First-principles data

1. CdAl₄SbAs₃Se (Pm, No. 6): B1WC (remark: doubtful: it includes the strain energy of another functional's geometry) enthalpy of mixing ΔH_mix from the R3m end members CdAl₄As₄Se and CdAl₄Sb₄Se 13.63 meV atom⁻¹